According to HSE06, V_O defect in amorphous Ga-Zn oxide, Ga/Zn = 1/1 (mean over samples, EF = E_CBM, vs. ½O2) (remark: a learned potential made the glass; not checked against measurements) has an E_f + Em (lowest formation energy, long-range migration barrier), q = +2 of 4.92 eV.